Formula  Space group  Method  Result  lab value
scheelite lithium yttrium fluoride  -  rVV10  calculated min. direct gap 7.70 eV  band gap 10.0 eV (scheelite)
Ca2SnSrTe4  Fmm2  r2SCAN  volume per atom 34.1 Å^3/atom  -
Sc4Hf3O12  R3  r2SCAN  net spin moment 0.00 μB per atom  -
In8NiSe6  Pnnm  r2SCAN+rVV10  heat of formation -0.48 eV per atom  -